Computed values

Task: estimate the r2SCAN result for the Hg_In defect (site 1 of 2) in In2Al5As7 (space group R3m, rhombohedral) (1 in 6).
Answer: length of lattice vector a 4.084 Å, length of lattice vector c 70.76 Å, average distance from the dopant site to its 4 nearest neighbors 2.603 Å and change in cell volume per atom -0.210 %